Calculated properties

| compound | space group | case | theory | remark | result |
|---|---|---|---|---|---|
| polar orthorhombic Hf0.5Zr0.5O2 doped with 6.25% Al (cation-site basis) with both compensating (1.56%) and uncompensated (3.12%) vacancies on the O sites | - | zero stress, one Hf15Zr15Al2O61 special quasirandom structure (SQS) | r2SCAN+rVV10 | - | average Bader charge of Al 2.59 e; average Bader charge of Hf 2.68 e; average Bader charge of Zr 2.57 e; average Bader charge of O -1.38 e |
| a-Ga-Zn-O (cation ratio Ga:Zn = 5:1) | - | O atom (bonded to 1 Ga and 3 Zn; 2.62 Å from the defect) at an O vacancy (charge +2; the missing O was bonded to 2 Ga and 2 Zn; nearest metals Ga at 2.2 Å, Ga at 2.4 Å, Zn at 2.5 Å, Zn at 2.7 Å and Ga at 3.0 Å) | DFT-r2SCAN | not checked against measurements; a learned potential made the glass; includes a lasting rearrangement of the glass; without the cell's charged background, about 0.2 eV higher per unit of positive charge; with the core hole its sign may differ | O 1s binding energy shift in the initial-state approximation, relative to the O mean in the pristine film 0.60 eV; change in the atom's initial-state O 1s binding energy on introducing the defect 0.51 eV |
| PF3/IrSi(011), Si-terminated, axes b < a < c | - | - | rev-vdW-DF2 | - | ΔZPE_ads 0.05 eV; q_Bader(ads) 0.02 e; work-function difference between the surface with and without the adsorbate, one adsorbate per 1.57 nm² 0.09 eV; wavenumber of the stiffest harmonic adsorbate mode 825 1/cm |
| model native oxide of Cu: Cu2O(100), bridging OH coverage 5.6 per nm² | - | reaction TiCl4 → TiCl3* + Cl* (with one of the surface's OH pulled off it and onto the Ti, so that the unit has no bond to the surface), 1.43 nm² supercell | HSE06-D3(BJ)//r2SCAN+rVV10 | not checked against measurements; a product has no bond to the surface, and might desorb | reaction energy before product desorption, relative to the separated reactants -1.97 eV |
| AlIr | Pm-3m | P bound to the Al vacancy, P adjacent to 8 Ir and 6 Al | r2SCAN+rVV10 on rescaled r2SCAN geometries | not checked against measurements; the real crystal is probably full of vacancies, unlike this ideal one; the small cell strains the interstitial, raising its energy | interstitial P–vacancy binding energy without zero-point correction (positive = attractive) 4.61 eV; P–vacancy binding energy (relative to interstitial P, positive for attraction, with r2SCAN ZPE correction) 4.67 eV |
| quartz (SiO2) | P3221 | boron-for-silicon substitution neighboring a magnesium-for-silicon substitution, charge -2, spin 1/2, about C1 symmetry, nucleus: O with 1 B at 1.47 Å and 1 Mg at 2.00 Å, with the most spin | PBEsol on HSE06 geometries | - | ¹⁷O isotropic hyperfine coupling constant -26.8 MHz; ¹⁷O dipolar hyperfine coupling T (A∥ = a_iso + 2T) -113 MHz; CQ(¹⁷O) -12.1 MHz; site spin magnetisation (Voronoi-cell integration) 0.757 electrons |
| reaction of adsorbed RuCl2(CO)3 with adsorbed SiH3 to form adsorbed RuCl(CO)3 and SiH3Cl on CsCl-type RuSi(110) with mixed Ru/Si termination | - | - | harmonic transition-state theory on optB88-vdW//rev-vdW-DF2 | the same calculation in rev-vdW-DF2 missed its lab check on barriers; a lower path, on which other bonds change too, may exist; a much lower path may exist | log10 of the forward reaction rate per site in s⁻¹ at unit coverages and 200 °C -3.9; log10 of the forward reaction rate per site in s⁻¹ at unit coverages and 300 °C -1.0; log10 of the forward reaction rate per site in s⁻¹ at unit coverages and 400 °C 1.0; log10 of the site-normalized backward rate constant in s⁻¹ at unit coverages, 300 °C -4.8 |
| WF6 on clean β-Mo2N(001) | - | adsorbed without dissociation, 0.69/nm² | rev-vdW-DF2 | the surface is metastable, as it has a lower form | min. d(W–Mo), adsorbate W to surface Mo 2.67 angstrom |
| gas-phase reaction PH2(hmds) → PH2 + hmds | - | hmds: bis(trimethylsilyl)amido | PBE0-D3(BJ) | - | length of the P-N bond to the dissociating ligand before dissociation 1.715 angstrom; total Mayer-Wiberg bond order to the leaving ligand 0.95; inverse compliance constant of the breaking bond 372 N/m; q_Bader(leaving ligand) in the reactant -0.67 e; electronic bond dissociation energy without fragment relaxation 349 kJ/mol |
| amorphous InGaZnO4 of low density (5.53 g/cm³) | - | Zn atom (bonded to 4 O; 3.90 Å from the defect) at an O vacancy (charge 0; the missing O was bonded to 2 In and 1 Ga; nearest metals Ga at 1.2 Å, In at 1.8 Å, In at 2.6 Å, Ga at 3.3 Å and Zn at 3.6 Å) | LAK on r2SCAN geometries | such values missed their lab check; a learned potential made the glass | ⁶⁷Zn quadrupolar coupling constant C_Q 14.5 MHz |
| aqueous-phase silicon–nitrogen bond hydrolysis assisted by H2SO4 in silicon nitride modeled as the Si(NH2)3-NH2 cluster | - | 3 additional explicit water molecules, 1 M preassociated etchant, associative pathway | ωB97M-V/SMD//B3LYP-D4 | this method missed its lab check | relative electronic energy of the pre-reactive complex (separated reactants set to zero) -105.4 kJ/mol; ΔE‡_el (separated reactants → TS1, Si-O bond formation) -97.2 kJ/mol; relative electronic energy of the first intermediate (adduct, separated reactants = 0) -149.6 kJ/mol; electronic energy of the second transition state (hydrogen transfer) with respect to the isolated reactants -143.0 kJ/mol; ΔEel(separated reactants → adduct IM2) -175.7 kJ/mol; relative electronic energy of TS3 (transfer of 2 H, separated reactants = 0) -159.9 kJ/mol |
| zinc-blende Ge0.5Si0.5 | F-43m | oxygen interstitial, ordered cell, neutral defect density 1e20 cm⁻³ | HSE06 (partly with r2SCAN force constants) + T-matrix and Boltzmann transport | the same calculation in r2SCAN missed its lab check; from a small supercell, whose images affect the defect strongly; the real, disordered material conducts heat much less well; rough, as an atom is too loosely held to be harmonic | reduction in lattice thermal conductivity at room temperature 50 %; added lattice thermal resistivity Δ(1/κL) at room temperature 7.5 m K/kW |
| surface reaction Al(N(CH3)2)3(ads) + TiF4(ads) → Al(N(CH3)2)3F(ads) + TiF3(ads) on Al-terminated Al3Ti(110) | - | - | harmonic transition-state theory on optB88-vdW//rev-vdW-DF2 | the same calculation in rev-vdW-DF2 missed its lab check on barriers; only an estimate, as no saddle converged | log10 of the forward reaction rate per site in s⁻¹ at unit coverages and 200 °C -0.5; log10 of the forward reaction rate per site in s⁻¹ at unit coverages and 300 °C 2.0; log10 of the forward reaction rate per site in s⁻¹ at unit coverages and 400 °C 3.7; log10 of the site-normalized backward rate constant in s⁻¹ at unit coverages, 300 °C 9.2 |
| Pd2Si | P-62m | 0.2 at.% excess Pd | RPBE + dilute-defect thermodynamics | the same calculation in r2SCAN missed its lab check on diffusion in compounds; a lower path may exist; may depend on the cell's size; the crystal distorts easily, so it may depend on the cell | effective Ea of diffusion by the divacancy mechanism at 300 °C, c direction, sum of formation and migration energies 1.95 eV |
| LuNiP | P63/mmc | r2SCAN structure | DFT-PBEsol | - | specific Sharvin conductance, (0001) plane 0.440 ×10¹⁵ S/m²; specific Sharvin conductance, (10-10) plane 0.457 ×10¹⁵ S/m²; specific Sharvin conductance, (11-20) plane 0.455 ×10¹⁵ S/m²; specific Sharvin conductance, (10-11) plane 0.457 ×10¹⁵ S/m² |
| an isolated pair of neutral Be and P atoms | - | lowest electronic state found, relative to the separate atoms | scalar-relativistic r2SCAN | not checked against measurements | interatomic potential energy U(r) at r = 1.3 Å 5.664 eV; interatomic potential energy U(r) at r = 1.4 Å 2.944 eV; interatomic potential energy U(r) at r = 1.5 Å 0.897 eV; interatomic potential energy U(r) at r = 1.6 Å -0.374 eV; interatomic potential energy U(r) at r = 1.8 Å -1.441 eV |
| Ni_6 on monolayer h-BN | - | unreacted on the surface | r2SCAN+rVV10 | this method missed its lab check; the flat form isn't level | energy of the heaped or upright form less the flat-lying form -1.01 eV |
| ZnO | - | selenium-for-oxygen substitution, charge +1, spin 1/2, about C1 symmetry, nucleus: Zn with 3 O at 1.92 to 1.93 Å and 1 Se at 2.49 Å, 2.49 Å from the atom with the most spin | r2SCAN on HSE06 geometries | the isotropic part lacks core polarization | ⁶⁷Zn isotropic hyperfine interaction A_iso -22.9 MHz; ⁶⁷Zn anisotropic hyperfine constant b (A∥ = a + 2b) 4.52 MHz |
| gas-phase dissociation In(allyl)Me⁻ → InMe⁻ + allyl | - | - | ωB97M-V//ωB97X-D3(BJ) | not checked against measurements; a structure keeps a stray imaginary mode | ΔE_diss(0 K) 2.02 eV |
| single W adatom on Mo(110) with 0.25 ML Al substituted into the top layer | - | - | transition-state theory on RPBE with r2SCAN+rVV10's prefactor | not checked against measurements; the added element's arrangement is assumed | jump rate per path along the easiest diffusion direction at 25 °C 2.6e-14 s⁻¹; jump rate per path along the easiest diffusion direction at 100 °C 4.1e-09 s⁻¹; jump rate per path along the easiest diffusion direction at 250 °C 0.0034 s⁻¹; jump rate per path along the easiest diffusion direction at 400 °C 6.5 s⁻¹ |
| aqueous cleavage of the Al-O bond of [C2H8AlO8]⁺ (SMILES O=C1[O][Al+:1](<-[OH2])(<-[OH2])(<-[OH2])(<-[OH2:2])[O]C1=O, between its mapped atoms) by water | - | microsolvated by 3 additional waters, water exchange in pure water | r2SCAN-D4/SMD//B3LYP-D4 | this method missed its lab check; the change with temperature is unreliable; ωB97M-V's barriers on metals are below measured ones | base-10 logarithm of the per-bond Eyring rate (s⁻¹) in neat water at 80 °C 7.6; base-10 logarithm of the per-bond Eyring rate (s⁻¹) in neat water at 160 °C 8.7 |
| N2* on Si-terminated C54-TiSi2(111) | - | - | detailed balance with unit sticking on optB88-vdW//rev-vdW-DF2 | the same calculation in rev-vdW-DF2 missed its lab check on binding energies | log10 k_des (s⁻¹) at 200 °C 12.3; log10 k_des (s⁻¹) at 300 °C 12.8; log10 k_des (s⁻¹) at 400 °C 13.1 |
| interstitial O in amorphous In-Zn oxide (In:Zn = 1:2) | - | at a site where it rests at charge 0 as a peroxide ion, with O bonded to Zn at 2.04 Å, Zn at 2.05 Å, Zn at 2.11 Å, and O bonded to Zn at 2.01 Å, Zn at 2.02 Å | DFT-HSE06 | a learned potential made the glass; not checked against measurements, and a related check on crystals missed; one site in one model | (0/2-) charge transition level above the VBM 1.77 eV |
| GaN(10-10) surface with one OH on every surface Ga atom and one H on every surface N atom | - | etch step *Ga + *OH + HF(g) + HF(g) → *Ga-F + HF(g) + H2O(g) (HF turning OH into H2O, with a second HF as the proton's relay), 0.99 nm² surface cell | transition-state theory on HSE06-D3(BJ)//r2SCAN+rVV10 | not checked against measurements; a higher saddle may lie on the way; the products lie above the transition state; the saddle covers only a later part of the step | log₁₀ k at 25 °C (barrier crossing from the start of the path, k in s⁻¹) 8.8; log₁₀ k at 250 °C (barrier crossing from the start of the path, k in s⁻¹) 10.2; log₁₀ k at 600 °C (barrier crossing from the start of the path, k in s⁻¹) 10.9 |